Simulation summary

When a C–Nb defect pair (C_O–Nb_Hf) in monoclinic HfO₂ (P2₁/c, #14) (charge -2, spin 1/2, on the O site with 4 Hf at a mean 2.20 Å, about C1 symmetry, nucleus: Hf with 6 O at 2.06 to 2.27 Å and 1 C at 2.20 Å, 3.43 Å from the atom with the most spin) is calculated with HSE06 (remark: hardly checked against measurements for such a metal; the isotropic part lacks core polarization), the smallest-magnitude principal value of the ¹⁷⁷Hf hyperfine tensor is 13.8 MHz, the ¹⁷⁷Hf principal hyperfine coupling constant (middle by magnitude) is 15.4 MHz and the ¹⁷⁷Hf principal hyperfine coupling constant (largest in magnitude) is 15.6 MHz.